1. amorphous ZrO2 film on amorphous Al2O3, O atom (bonded to 2 Zr at 1.98 to 2.03 Å with an angle of 139°; 5.3 Å from the defect's centre; 5.2 Å into the amorphous ZrO2 from the other interface) at an O vacancy (charge +1; spin moment 1 μB; 1.8 Å into the amorphous ZrO2 from the interface) in a stack: PBEsol ΔSCF on HSE06 geometries (remark: atoms' shifts narrowly missed their lab check; one small model of the interface; the mean of any spin-split line) core-level O 1s binding-energy shift (relative to the same atom without the defect) 0.13 eV
2. clean MgO(100) surface, O atom (bonded to C, and to Mg of the surface; one of 2 alike) of intact adsorbed Mo(CO)6, surface concentration Γ = 0.71 nm⁻²: r2SCAN ΔSCF on r2SCAN+rVV10 geometries (remark: not checked against measurements; a bond of the surface opens) core-level O 1s binding-energy shift (relative to O bonded to C in gaseous hexacarbonylmolybdenum) -2.30 eV, initial-state part of the O 1s shift (relative to O bonded to C in gaseous hexacarbonylmolybdenum) -1.31 eV, final-state (screening) part of the O 1s shift (relative to O bonded to C in gaseous hexacarbonylmolybdenum) -0.99 eV
3. 4H-SiC (P63mc), Al on Si's site next to O on C's site, 4H polytype, charge -1, on the Si site with 4 C at 1.88 to 1.89 Å and the C site with 4 Si at 1.88 to 1.90 Å, atom: O with 2 Si at 1.71 to 1.75 Å and 1 Al at 1.91 Å, part of the defect: r2SCAN ΔSCF (remark: such values missed their lab check) core-level O 1s binding-energy shift (relative to O on C's site at charge +2) -2.70 eV, initial-state part of the O 1s shift (relative to O on C's site at charge +2) -3.29 eV, final-state (screening) part of the O 1s shift (relative to O on C's site at charge +2) 0.59 eV
4. a-InGaO (In:Ga = 1:5), O atom (of a hydroxyl; neighbours Ga at 2.02 Å (which has 5 O), Ga at 2.15 Å (5 O), In at 2.32 Å (6 O); H at 0.991 Å; 0.99 Å from the defect) at interstitial H (charge +1; as a hydroxyl; nearest metals Ga at 2.5 Å, Ga at 2.6 Å, In at 2.8 Å, Ga at 2.8 Å and Ga at 2.8 Å): LAK ΔSCF on r2SCAN geometries (remark: a learned potential made the glass; includes a lasting rearrangement of the glass; without the cell's charged background, about 0.2 eV higher per unit of positive charge) core-level O 1s binding-energy shift (relative to its element's mean in the defect-free film) 1.43 eV
5. a-InGaO (In:Ga = 2:1), O atom (of a hydroxyl; neighbours Ga at 2.18 Å (which has 6 O), In at 2.22 Å (5 O), In at 2.45 Å (6 O); H at 0.967 Å; 0.97 Å from the defect) at an O vacancy holding two H (charge +2; as one H on metal and a hydroxyl; the missing O was bonded to 2 In and 1 Ga; nearest metals Ga at 1.9 Å, In at 2.2 Å, In at 2.2 Å, In at 3.4 Å and In at 3.7 Å): r2SCAN ΔSCF (remark: a learned potential made the glass; without the cell's charged background, about 0.2 eV higher per unit of positive charge) core-level O 1s binding-energy shift (relative to its element's mean in the defect-free film) 1.77 eV
6. HfSiO4 (I41/amd), F on O's site next to a vacancy of Hf, charge -3, atom: O with 1 Si at 1.58 Å and 1 Hf at 2.05 Å, 2.2 Å from the defect: PBEsol ΔSCF on r2SCAN geometries (remark: such values missed their lab check) core-level O 1s binding-energy shift (relative to the perfect crystal) -2.11 eV
7. a-InZnO (In:Zn = 5:1), hydroxyl's O at an O vacancy holding two H (charge +2): LAK ΔSCF on r2SCAN geometries (remark: a learned potential made the glass; without the cell's charged background, about 0.2 eV higher per unit of positive charge; some sites include a lasting rearrangement of the glass) core-level O 1s binding-energy shift (relative to its element's mean in the defect-free film, mean over 7 sites) 1.71 eV, core-level O 1s binding-energy shift (relative to its element's mean in the defect-free film, lowest of 7 sites) 1.35 eV, core-level O 1s binding-energy shift (relative to its element's mean in the defect-free film, highest of 7 sites) 2.02 eV
8. amorphous HfO2 film on amorphous Al2O3, O atom (bonded to 2 Al at 1.75 to 1.76 Å and 1 Hf at 2.11 Å; 2.4 Å from the defect's centre; 0.9 Å into the amorphous Al2O3 from the interface) at interstitial H (charge -1; 0.2 Å into the amorphous HfO2 from the interface) in a stack: PBEsol ΔSCF on HSE06 geometries (remark: atoms' shifts narrowly missed their lab check; one small model of the interface; includes a wider rearrangement of the stack) core-level O 1s binding-energy shift (relative to the mean line inside the amorphous Al2O3 without the defect) 0.12 eV, initial-state part of the O 1s shift (relative to the mean line inside the amorphous Al2O3 without the defect) 0.21 eV, final-state (screening) part of the O 1s shift (relative to the mean line inside the amorphous Al2O3 without the defect) -0.09 eV
9. a-GaZnO (Ga:Zn = 1:1), O atom (neighbours Ga at 1.84 Å (which has 4 O), Zn at 1.98 Å (4 O), Zn at 2.01 Å (3 O); 2.67 Å from the defect) at an O vacancy holding two H (charge 0; as two H on metals; the missing O was bonded to 1 Ga and 2 Zn; nearest metals Ga at 1.8 Å, Zn at 2.0 Å, Zn at 2.1 Å, Zn at 2.8 Å and Zn at 3.7 Å): HSE06 ΔSCF on r2SCAN geometries (remark: not checked against measurements; a learned potential made the glass) core-level O 1s binding-energy shift (relative to its element's mean in the defect-free film) -0.20 eV
10. amorphous Ga2O3, O atom (neighbours Ga at 1.81 Å (which has 4 O), Ga at 1.86 Å (5 O), Ga at 2.08 Å (4 O); 2.18 Å from the defect) at an O vacancy (charge 0; the missing O was bonded to 3 Ga; nearest metals Ga at 1.4 Å, Ga at 1.7 Å, Ga at 2.3 Å, Ga at 3.0 Å and Ga at 3.6 Å): r2SCAN ΔSCF (remark: not checked against measurements; a learned potential made the glass) core-level O 1s binding-energy shift (relative to its element's mean in the defect-free film) -0.32 eV
11. amorphous HfO2 film on amorphous InGaZnO4, O atom (bonded to 3 Hf at 2.09 to 2.11 Å; 2.2 Å into the amorphous HfO2 from the interface) in a stack: HSE06 ΔSCF (remark: atoms' shifts narrowly missed their lab check; one small model of the interface) core-level O 1s binding-energy shift (relative to the mean line inside the amorphous HfO2) -0.15 eV
12. a-InZnO (In:Zn = 1:2), O atom (neighbours Zn at 2.02 Å (which has 4 O), In at 2.12 Å (5 O), Zn at 2.16 Å (5 O), In at 2.19 Å (4 O); 2.85 Å from the defect) at an O vacancy (charge 0; the missing O was bonded to 2 In and 1 Zn; nearest metals Zn at 1.6 Å, In at 1.7 Å, In at 1.8 Å, In at 3.3 Å and Zn at 3.6 Å): HSE06 ΔSCF on r2SCAN geometries (remark: not checked against measurements; a learned potential made the glass) core-level O 1s binding-energy shift (relative to its element's mean in the defect-free film) 0.29 eV
13. hydroxylated hexagonal La2O3(0001), with 10.0 OH per nm², surface O atom (bonded to H and 2 La, and to Ti of the adsorbate; 0.1 Å above the adsorbate-free surface's top heavy atom) beside the adsorbed product of the step O-Ti(NMe2)3* + H2O → O-Ti(NMe2)2(OH)* + HNMe2 (earlier: Ti(NMe2)4 binds at O-H and loses NMe2 as HNMe2), coverage 0.83 per nm²: HSE06 ΔSCF on r2SCAN+rVV10 geometries (remark: its lab check passed, but had no case like this; one of several forms of this termination; the surface is metastable, as it has a lower form; the substrate's O line converged slowly; the product may have lower forms; a little less sure, as it converged slowly) core-level O 1s binding-energy shift (relative to the substrate's own line) 2.68 eV
14. a-In–Ga–Zn–O with cation ratio In:Ga:Zn = 1:3:2, O atom (neighbours Ga at 1.85 Å (which has 4 O), Zn at 2.07 Å (5 O), In at 2.09 Å (5 O); 2.43 Å from the defect) at an O vacancy (charge +2; the missing O was bonded to 1 In and 2 Ga; nearest metals Ga at 2.4 Å, In at 2.5 Å, Ga at 2.5 Å, Zn at 2.9 Å and Zn at 3.3 Å): r2SCAN ΔSCF (remark: not checked against measurements; a learned potential made the glass; without the cell's charged background, about 0.2 eV higher per unit of positive charge) core-level O 1s binding-energy shift (relative to its element's mean in the defect-free film) -0.06 eV
15. amorphous Al2O3 film on amorphous SiO2, O atom (bonded to 1 H at 0.99 Å and 2 Al at 1.82 to 1.83 Å; bonded to the added H; 4.6 Å into the amorphous Al2O3 from the interface) at an O vacancy with added 2 H (charge +2; 3.0 Å into the amorphous Al2O3 from the interface) in a stack: HSE06 ΔSCF (remark: atoms' shifts narrowly missed their lab check; one small model of the interface) core-level O 1s binding-energy shift (relative to the mean line inside the amorphous Al2O3 without the defect) 3.46 eV
16. Si(110) slab with every first-layer Si singly terminated by H, O atom (bonded to 2 Si of the surface) of reacted N2O (split into N2 (with no bond to the surface) and O (on Si)), surface concentration Γ = 0.80 nm⁻²: HSE06 ΔSCF on r2SCAN+rVV10 geometries (remark: not checked against measurements; other products may be lower) core-level O 1s binding-energy shift (relative to O bonded to N in gaseous N2O) -5.81 eV
17. a-In–Ga–Zn–O with cation ratio In:Ga:Zn = 1:1:2, O atom (neighbours Ga at 1.93 Å (which has 4 O), Zn at 1.99 Å (3 O), Zn at 2.01 Å (4 O), Zn at 2.03 Å (4 O); 2.59 Å from the defect) at an O vacancy holding one H (charge -1; as H on metal; the missing O was bonded to 2 In and 2 Zn; nearest metals Zn at 1.9 Å, In at 2.1 Å, Zn at 2.7 Å, In at 3.0 Å and Ga at 3.2 Å): HSE06 ΔSCF on r2SCAN geometries (remark: not checked against measurements; a learned potential made the glass; metals trap two of the electrons, and in HSE06 such forms are almost never as stable as charge +1; without the cell's charged background, about 0.2 eV higher per unit of positive charge) core-level O 1s binding-energy shift (relative to its element's mean in the defect-free film) 0.93 eV
18. a-InZnO (In:Zn = 2:1), O atom (neighbours In at 2.08 Å (which has 6 O), In at 2.10 Å (5 O), In at 2.23 Å (3 O); 2.43 Å from the defect) at an O vacancy with one H 3.1 Å away (charge -1; as H on metal; the missing O was bonded to 3 In; the metals nearest to the vacant site are In at 1.5 Å, In at 2.1 Å, In at 2.4 Å, Zn at 2.4 Å and In at 3.6 Å): r2SCAN ΔSCF (remark: not checked against measurements; a learned potential made the glass; it may ionize in a larger cell; metals trap two of the electrons, and in HSE06 such forms are almost never as stable as charge +1; includes a lasting rearrangement of the glass; without the cell's charged background, about 0.2 eV higher per unit of positive charge) core-level O 1s binding-energy shift (relative to its element's mean in the defect-free film) -0.68 eV
19. SiO2 on (001)-oriented Si, O atom (bonded to 2 Si at 1.63 Å with an angle of 128°; 1.5 Å from the defect's centre; 1.8 Å into the amorphous SiO2 from the interface) at a regular Si-Si bond with added 2 F (charge 0; 1.1 Å into the amorphous SiO2 from the interface) in a stack: r2SCAN ΔSCF on HSE06 geometries (remark: atoms' shifts narrowly missed their lab check; one small model of the interface; atoms move off their sites) core-level O 1s binding-energy shift (relative to the same atom without the defect) 0.15 eV
20. amorphous HfO2 on amorphous InGa3Zn2O8, O atom (bonded to 3 Hf at 2.05 to 2.11 Å; 4.0 Å from the defect's centre; 3.9 Å into the amorphous HfO2 from the interface) at an O vacancy (charge +2; 5.8 Å into the amorphous HfO2 from the interface) in a stack: r2SCAN ΔSCF on HSE06 geometries (remark: atoms' shifts narrowly missed their lab check; one small model of the interface) core-level O 1s binding-energy shift (relative to the mean line inside the amorphous HfO2 without the defect) 0.15 eV
21. h-BN, O–N defect pair (O(N)–N(B)), at the measured lattice, charge -1, atom: O with 2 B at 1.37 Å, part of the defect: HSE06 ΔSCF on r2SCAN geometries (remark: such values missed their lab check) core-level O 1s binding-energy shift (relative to O on N's site at charge +1) -5.17 eV
22. InGaZnO4 (amorphous, low density, 5.24 g/cm³), hydroxyl's O at interstitial H (charge +1): HSE06 ΔSCF on r2SCAN geometries (remark: a learned potential made the glass; without the cell's charged background, about 0.2 eV higher per unit of positive charge; some sites aren't minima in HSE06; some sites include a lasting rearrangement of the glass) core-level O 1s binding-energy shift (relative to its element's mean in the defect-free film, mean over 36 sites) 1.58 eV, core-level O 1s binding-energy shift (relative to its element's mean in the defect-free film, lowest of 36 sites) 0.45 eV, core-level O 1s binding-energy shift (relative to its element's mean in the defect-free film, highest of 36 sites) 2.28 eV
23. a-In–Ga–Zn–O with cation ratio In:Ga:Zn = 2:1:3, O atom (of a hydroxyl; neighbours Zn at 2.07 Å (which has 4 O), In at 2.18 Å (6 O), In at 2.38 Å (5 O); H at 0.972 Å; 0.97 Å from the defect) at interstitial H (charge -1; as a hydroxyl; nearest metals Zn at 2.5 Å, In at 2.5 Å, Zn at 2.5 Å, Zn at 2.6 Å and In at 2.7 Å): r2SCAN ΔSCF (remark: a learned potential made the glass; it may ionize in a larger cell; metals trap two of the electrons, and in HSE06 such forms are almost never as stable as charge +1; without the cell's charged background, about 0.2 eV higher per unit of positive charge) core-level O 1s binding-energy shift (relative to its element's mean in the defect-free film) 1.41 eV
24. a-In–Ga–Zn–O with cation ratio In:Ga:Zn = 2:3:1, O atom (neighbours Ga at 1.86 Å (which has 5 O), Zn at 2.03 Å (5 O), In at 2.10 Å (6 O); 2.85 Å from the defect) at interstitial H (charge -1; as H on metal; nearest metals Zn at 1.7 Å, Zn at 2.0 Å, In at 2.4 Å, In at 2.8 Å and Ga at 3.6 Å): LAK ΔSCF on r2SCAN geometries (remark: not checked against measurements; a learned potential made the glass; usually not the lowest form at this charge; includes a lasting rearrangement of the glass; without the cell's charged background, about 0.2 eV higher per unit of positive charge) core-level O 1s binding-energy shift (relative to its element's mean in the defect-free film) -1.15 eV